crystal & theory & remark & energy of reaction with all species adsorbed separately [eV] \\
\hline
reaction MoCp(CO)(NO)* → MoCp(CO)* + NO* on Mo(321) & rev-vdW-DF2 & this method puts whole depositions too far uphill & -0.29 \\
decomposition of adsorbed CH$_3$C(CH)O to adsorbed CH$_3$CO and adsorbed CH on the Ru(0001) surface & rev-vdW-DF2 & not checked against measurements & -0.24 \\
dissociation of adsorbed SiI$_2$CH$_2$CHCH$_2$ into adsorbed CH$_2$CHCH$_2$ and SiI$_2$ on the Si-terminated CoSi$_2$(111) surface & RPBE//rev-vdW-DF2 & not checked against measurements & 0.01 \\